Simulation summary

Within binary-encounter-Bethe (BEB) theory on Hartree-Fock orbitals with an ωB97M-V threshold, gaseous EtOH (name: ethanol) (remark: not checked against measurements) is found to have a 100 eV total electron ionisation (EI) cross-section of 7.21 Å², a 200 eV total electron ionisation (EI) cross-section of 5.91 Å², a 500 eV total electron ionisation (EI) cross-section of 3.55 Å² and a 1000 eV total electron ionisation (EI) cross-section of 2.17 Å².
A Zn atom (bonded to 5 O at 2.06 to 2.09 Å) in a-In-Zn-O (cation ratio In:Zn = 1:5) (undefected host, quenched structure no. 1) was studied in r2SCAN with semicore states (remark: such values missed their lab check; a learned potential made the glass), where its ⁶⁷Zn C_Q equals 15.2 MHz.
Within HSE06 on r2SCAN+rVV10 geometries, antipolar orthorhombic Pbca HfO2 with a titanium cation fraction of 6.25% (on a (001) polar-phase template at -2% epitaxial strain, in its own energetically favored orientation, one Hf30Ti2O64 quasirandom configuration) (remark: not checked against measurements) is found to have a calculated energy gap (counting any defect levels) of 4.70 eV.
Within r2SCAN+rVV10, wurtzite GaN co-doped with Ca (16.7% of cation sites) and Zr (16.7% of cation sites) (unstressed, disorder represented by a single Ga32Ca8Zr8N48 quasirandom cell) is found to have a calculated density of 5.302 g cm⁻³, an effective polar phonon frequency perpendicular to c of 490 1/cm and an effective frequency of polar phonons polarised along c of 420 1/cm.
Within r2SCAN on HSE06 geometries, the hafnium vacancy in m-HfO2 (charge -3, spin 1/2, about C1 symmetry, nucleus: O with 2 Hf at 1.91 to 1.95 Å, 2.85 Å from the atom with the most spin) (remark: this charge is never the stable one) is found to have an oxygen-17 quadrupole coupling constant (QCC) of 1.34 MHz and a Voronoi atomic spin population ρ of 0.018 electrons.
Within HSE06-D3(BJ)//r2SCAN+rVV10, the reaction Al(C2H5)* + 2 F* → Al vacancy + AlF2(C2H5)(g) at a top Al atom (originally bonded to 3 F and 3 O) on fluorine-passivated α-Al2O3(0001) with 10.2 fluorine atoms per nm² (reconstructed surface, 1.37 nm² cell) (remark: not checked against measurements; a state may be metastable; the starting site has a lower form; the surface has many rebuilt forms, and lower ones may exist) is found to have an energy to desorb the etch product of 4.57 eV.
Within optB88-vdW//r2SCAN+rVV10, the reaction [C5H13O2Si]* + Ru(tmm)(CO)3 → [C5H13O2Si]Ru(tmm)(CO)2* + CO (Ru(tmm)(CO)3 = tricarbonyl(trimethylenemethane)ruthenium) at a full inhibitor layer of trimethoxy(propyl)silane (bound by Si(nPr)(OMe)3 + H* → SiC5H13O2* + CH4O; 2.8 per nm²) on a-SiO2 with a surface OH coverage of 4.1 per nm² (slab cell with a surface area of 1.45 nm²) (remark: not checked against measurements; one patch of a glass that a learned potential made; the slab has a lower form) is found to have a ΔE, separated reactants → adsorbed products of 0.90 eV.
Within r2SCAN+rVV10, Sb2/MoS2 monolayer, freestanding, with 1 in 16 top S atoms vacant (lowest-energy isomer identified, without surface reaction) (remark: this method missed its lab check) is found to have a binding energy per atom relative to free atoms (positive = bound) of 2.39 eV.
diffusion of the Si vacancy along the coincidence interface of C54 TiSi2(001) with Ru(0001) (matched at 1:3 surface cells, rotated by 29.9°, Ru strained by 2% and 1.4%, with a the shortest axis and c the longest) was studied in r2SCAN (remark: this method missed its lab check; an idealized interface), where its diffusion barrier along [110] equals 0.47 eV, its migration barrier in the plane, perpendicular to [110] equals 0.47 eV, its minimum migration barrier over directions, relative to the bulk value equals 0.08 eV and its migration barrier in the easiest direction minus the bulk's, plus the segregation energy equals -0.51 eV.
Within HSE06 on r2SCAN geometries, an O atom (bonded to 3 Ga; 2.98 Å from the defect) at an O vacancy (charge +2; the missing O was bonded to 3 Ga; nearest metals Ga at 1.8 Å, Ga at 2.1 Å, Ga at 2.3 Å, In at 2.8 Å and Ga at 3.3 Å) in a-In–Ga–Zn–O with cation ratio In:Ga:Zn = 1:4:1 (remark: such values missed their lab check; a learned potential made the glass; includes a lasting rearrangement of the glass) is found to have an electric quadrupole coupling constant C_Q of the O-17 nucleus of 6.23 MHz.
Within RPBE//rev-vdW-DF2, an adlayer of Me-amd on Co(0001) (0.85 nm² cell, Me-amd: N,N'-dimethylacetamidinate) (remark: not checked against measurements; a forced packing, past saturation) is found to have an average formation energy ΔE_form per adsorbed species at 4.7 adsorbates/nm², with gaseous CH4, NH3 and H2 as references of 7.52 eV.
Within HSE06 on r2SCAN geometries, a Ga atom (bonded to 4 O at 1.81 to 1.89 Å) (the higher in coupling of 2 such) in a-In–Ga–Zn–O with cation ratio In:Ga:Zn = 1:1:2 (undefected host, quenched structure no. 1) (remark: such values missed their lab check; a learned potential made the glass) is found to have a ⁷¹Ga quadrupolar coupling constant C_Q of 22.2 MHz.
Within r2SCAN+rVV10, the reaction Si-C + HBr → Si-Br + H-C of one molecule with one Si-C bond in hydrogenated amorphous silicon carbon nitride (SiCN:H) with 39 at.% H (model composition Si36N22C28H54) (attack on Si bonded to 3 N and 1 C, cleaving one typical 1.89 Å bond to C that carries 2 H and 2 Si, at 107°, 110° and 115° to that bond) (remark: the glass is a bond-switching model; the molecule splits at another bond first) is found to have a ZPE correction to ΔE_rxn (relative to the separated gas molecule and glass) of 0.19 eV.
The reaction Zr* + 4 F* + Ga(NMe2)3(g) → ZrF3(NMe2)(g) + GaF(NMe2)2(g) at the added Zr atom (originally bonded to 6 F) on β-ZrF4(100) with one extra ZrF4 unit (A = 1.54 nm² per surface cell) was studied in r2SCAN+rVV10 (remark: this method missed its lab check on which materials etch), where its overall reaction energy, normalised to the number of atoms removed equals 2.43 eV.
An O atom (neighbours In at 2.12 Å (which has 6 O), In at 2.16 Å (5 O), In at 2.20 Å (7 O), In at 2.27 Å (6 O)) in a-In-Ga-O (cation ratio In:Ga = 2:1) (undefected host, quenched structure no. 2) was studied in r2SCAN (remark: not checked against measurements; a learned potential made the glass), where its initial-state O 1s core-level shift (CLS) from the mean O binding energy in the defect-free film equals -0.58 eV.
The molybdenum vacancy in Al8 Mo3 (No. 12) (Mo 2a site, β = 101°) was studied in PBEsol + defect scattering theory (remark: not checked against measurements; only the initial slope, as a whole at.% may add far less; may not be converged with the cell's size), where its Tr(Δρ0)/(3c) (c → 0) equals 210 μΩ cm per at.%.